{"compound": "bare Si(100) p(2×2) surface with tilted dimers", "system": "surface Si atom (bonded to 3 Si, and to C of the adsorbate; 0.2 Å below the adsorbate-free surface's top heavy atom) beside reacted AlMe2Cl (split into CH3AlCl (on Si) and CH3 (on Si)), areal coverage of 0.85 per square nanometer", "method": "r2SCAN on r2SCAN+rVV10 geometries", "remark": "other products may be lower", "Bader charge on Si in the ground state [e]": 0.84, "Bader charge on Si in the core-hole state, including the charge of the hole [e]": -0.60}
{"compound": "(101) face of alpha-cristobalite SiO2 carrying 4.9 hydroxyls per square nanometre as single silanols", "system": "Si atom (in C4H12NSi; bonded to 2 H and N, and to O of the surface) of the adsorbed product of the step O-H* + SiH2(NHtBu)2 → O-SiH2(NHtBu)* + tBuNH2, areal coverage of 0.61 per square nanometer", "method": "r2SCAN on r2SCAN+rVV10 geometries", "remark": "the product may have lower forms", "Bader charge on Si in the ground state [e]": 2.90, "Bader charge on Si in the core-hole state, including the charge of the hole [e]": 2.52, "adsorbate Bader electron gain in the core-hole state (overstates charge transfer)": 0.22}